DFT results

[DFT-HSE06] Ba6ZnHg2In3 (Immm, no. 71): V/N = 37.9 Å³ per atom
[DFT-PBEsol] MgCdCoAs2O8 (P1): V/N = 12.7 Å³ per atom
[PET-OMat-S (machine-learned potential)] Sn3Ge3Se4Te2 (Cm, no. 8): V/N = 27.9 Å³ per atom
[DFT-r2SCAN] Ta5W3 (P4/mmm, no. 123): V/N = 17.1 Å³ per atom
[DFT-r2SCAN] Sr2CuGa (R3m): V/N = 33.6 Å³ per atom
[DFT-r2SCAN] TiCoAl (Cmcm, no. 63): V/N = 13.5 Å³ per atom
[PET-MAD-S 1.6+D3(BJ) (machine-learned potential)] MgTa2Se3S (Pmn2_1, no. 31): V/N = 19.7 Å³ per atom
[DFT-PBEsol] Y4AsTe3 (I4/mmm, no. 139): V/N = 27.1 Å³ per atom
[DFT-PBEsol] Pd2Se3 (R-3c, no. 167): V/N = 19.8 Å³ per atom
[DFT-PBEsol] BiSb3W2O12 (Cm): V/N = 13.7 Å³ per atom
[DFT-r2SCAN] LuAg2O4 (I41/a): V/N = 12.2 Å³ per atom
[HSE12s] HfZrIr4 (F-43m): V/N = 16.4 Å³ per atom